Computed values

Crystal	Symmetry	Case	lab value	Theory	Remark	Result
LaPdGe	I41md	-	-	PBEsol with the coupling to phonons	-	Sommerfeld coefficient 7.16 mJ/(mol K²)
CsCl-type MgTl	-	-	-	isotropic Eliashberg theory in PBEsol, with spin-orbit coupling	-	superconducting critical temperature T_c (isotropic Migdal–Eliashberg, SOC included) 2.0 K
Rb3Ta3O6(BO3)2	P-62m, hexagonal	-	-	r2SCAN	-	crystal density 6.29 g cm⁻³; decomposition energy (negative if stable) -26 meV atom⁻¹; energy of cohesion 6.48 eV/atom
BiAlO4	I41md, tetragonal	-	-	r2SCAN	-	calculated energy band gap 0.31 eV
NiAs-type IrSn	-	-	-	r2SCAN	-	magnetic moment per atom 0.00 μB/atom
defect chalcopyrite CdIn2Te4	-	-	-	an optimally tuned hybrid (PBE-based, with a spin-orbit correction)	-	calculated E_g^dir − E_g (optimally tuned hybrid) 0.00 eV
HgPt4S5	P2/c, monoclinic	-	-	r2SCAN+rVV10	-	formation energy per atom -0.46 eV/atom
Ba2AsI	R-3m, rhombohedral	-	-	r2SCAN+rVV10	-	calculated smallest direct band-gap energy E_g,dir 1.39 eV
Li2CoO3	C2/c, monoclinic	-	-	r2SCAN+U	-	cell volume per atom 8.0 Å³/atom
PdGe2	Pa-3, cubic	-	-	r2SCAN	-	formation energy per atom -0.04 eV/atom
Ce5Sm2O13	R3m	-	-	HSE06	4f levels left out	calculated energy band gap 2.77 eV
Te2O3F2	P-1	-	-	r2SCAN+D4	-	magnetic moment per atom 0.00 μB/atom
LiGdCoH6	F-43m, cubic	-	-	r2SCAN	-	magnetic moment per atom 0.00 μB/atom
Zn2VN3	Cmc21, orthorhombic	temperature: 300	-	PBEsol	-	lattice thermal conductivity along the most conductive direction at room temperature from the Boltzmann transport equation with PBEsol 27.24 W/m·K; lowest directional lattice thermal conductivity at room temperature (PBEsol) 25.11 W/m·K; lattice thermal conductivity anisotropy ratio (max/min) at room temperature in PBEsol 1.1; average κ_L at room temperature without isotope scattering (PBEsol, phonon BTE) 26.87 W/m·K; mean relative phonon linewidth at room temperature (BTE, PBEsol) 1.3 %; MFP above which phonons contribute half of κ_L at room temperature from the Boltzmann transport equation with PBEsol 275.7 nm
Li2MgSe2	P-3m1, trigonal	-	-	r2SCAN+rVV10	-	crystal density 3.52 g cm⁻³; decomposition energy (negative if stable) 21 meV atom⁻¹; energy of cohesion 3.51 eV/atom
Ga2SnSiS6	P1, triclinic	-	-	r2SCAN+rVV10	-	total (electronic + ionic) dielectric constant 10.7
1T-SnSe2	-	-	band gap = 1.02 eV	DD-r2SCANH with spin-orbit coupling	-	calculated energy band gap 1.36 eV
NaAgF4	I4/mcm	-	-	HSE06	-	magnetic moment per atom 0.00 μB/atom
Na2PdBr4	C2/m, monoclinic	-	-	r2SCAN+rVV10	-	magnetic moment per atom 0.00 μB/atom
Li3Sb	Fm-3m, cubic	-	-	r2SCAN	-	electron DOS mass 0.81 m0; minimum directional electron effective mass 0.36 m0; electron effective mass in the heaviest direction 0.36 m0; CB to CB+1 separation ΔE at the CBM k-point 2.33 eV; hole density-of-states effective mass 2.78 m0; lowest hole effective mass in any crystal direction 0.36 m0
Ca3SiO	C2221, orthorhombic	-	-	HSE06	-	magnetic moment per atom 0.00 μB/atom
KHfF5	Pnma	-	-	r2SCAN	-	cell volume per atom 16.3 Å³/atom
H-LaBO3	P21/m, monoclinic	temperature: 300	-	Boltzmann equation in r2SCAN	-	directionally averaged lattice contribution to the thermal conductivity at room temperature (DFT, r2SCAN) 2.48 W/m·K
Tl3SbS3	R3m	-	-	HSE06	-	calculated smallest direct band-gap energy E_g,dir 1.11 eV